Simulation summary

Calculations on CaBaAs₂O₇ (space group P1̄, No. 2) with r²SCAN+rVV10 yield a magnetic moment of 0.00 μB per atom.